Computed values

According to r²SCAN+D3(BJ), Ga5InSe5S (space group Cm) has a direction-averaged hole mass mh (harmonic mean) of 0.323 m₀.

According to r2SCAN meta-GGA, yttrium zirconate (Y2Zr2O7) (space group C2/m) (remark: doubtful) has a direction-averaged hole mass mh (harmonic mean) of 1.877 m₀.